| Compound | Space group | System | Functional | Remark | Surface energy [J/m2] | experiment |
|---|---|---|---|---|---|---|
| MoCrAl | I4mm, no. 107 | (110) slab, 6.6-Å-thick slab | SevenNet-l3i5 (machine-learned potential) | - | 1.92 | - |
| Pt2GeSi | P21/m, no. 11 | (010) slab, 3.7-Å-thick slab | PBEsol | - | 1.15 | - |
| ScZnInO4 | R3m, no. 160 | (11-20) slab, 5.1-Å-thick slab | MACE-MPA-0 (machine-learned potential) | - | 1.05 | - |
| Ni | - | (311) slab, 5.2-Å-thick slab | PBE | doubtful: it includes the strain energy of another functional's geometry | 2.81 | Ni (Fm-3m): mean surface energy 1.82 J/m² |
| AlPO4 | I-4, no. 82 | (100) slab, 7.6-Å-thick slab | PBEsol | - | 1.15 | - |
| Li2TaNbO6 | R-3 | (11-20) surface, 5.2 Å film | PBE | doubtful: the cells may differ in a second way, such as a distortion that only some of them made, so their differences needn't come from the stated change | 0.67 | - |
| Ti3CN2 | Immm, no. 71 | (010) slab, 8.5-Å-thick slab | MACE-MPA-0 (machine-learned potential) | - | 1.67 | - |
| CoPt2Ni | Pmmm, no. 47 | (110) slab, 4.4-Å-thick slab | PET-OMat-S (machine-learned potential) | - | 1.68 | - |
| MnCo2 | P-3m1 | (0001) surface, 11.8 Å film | r²SCAN | doubtful: it includes the strain energy of another functional's geometry | 2.40 | - |
| ZrSi2-type HfSi2 | - | (110) slab, 14.3-Å-thick slab | PW91 | doubtful: it includes the strain energy of another functional's geometry | 1.85 | - |
| TaV2W3 | Cmmm, no. 65 | (010) slab, 6.7-Å-thick slab | LDA | - | 3.26 | - |
| HgZnSe2 | P63mc | (10-10) surface, 10.8 Å film | PET-MAD-S 1.6 (machine-learned potential) | - | 0.28 | - |
| Ga | R-3m, no. 166 | (0001) slab, 6.1-Å-thick slab | PBEsol | - | 0.53 | Ga (Cmce): mean surface energy 0.77 J/m² (293 K) |
| PbCdSSe | R3m, no. 160 | (11-20) slab, 10.4-Å-thick slab | r2SCAN+rVV10 | - | 0.41 | - |
| Al4P3Sb | R3m, no. 160 | (11-20) slab, 9.9-Å-thick slab | PET-OMAD-S (machine-learned potential) | - | 0.78 | - |
| rutile-type RhO2 | - | (100) slab, 8.9-Å-thick slab | LDA | doubtful: it includes the strain energy of another functional's geometry | 2.08 | - |
| LaB5C | P4mm, no. 99 | (110) slab, 5.9-Å-thick slab | PBE | - | 2.04 | - |
| AuSn2Sb2 | Aea2, no. 41 | (100) slab, 9.9-Å-thick slab | PBEsol | - | 0.30 | - |
| TaVC2 | R-3m, no. 166 | (11-20) slab, 4.6-Å-thick slab | BLYP | doubtful: it includes the strain energy of another functional's geometry | 2.78 | - |
| TiSiC2 | P3m1 | (11-20) surface, 9.7 Å film | PET-OMat-S (machine-learned potential) | - | 1.73 | - |
| Pd | Fm-3m | (111) surface, 13.7 Å film | PET-OMAD-S (machine-learned potential) | - | 1.55 | Pd (fcc, Fm-3m): mean surface energy 2.1 J/m² |
| M'-YTaO4 | - | (010) slab, 11.1-Å-thick slab | PBE | - | 0.58 | - |
| orthorhombic NiGe | Pnma, no. 62 | (100) slab, 8.1-Å-thick slab | LDA | doubtful: it includes the strain energy of another functional's geometry | 2.22 | - |
| HfSiC2 | R3m, no. 160 | (11-20) slab, 4.9-Å-thick slab | PET-OMAD-S (machine-learned potential) | - | 1.74 | - |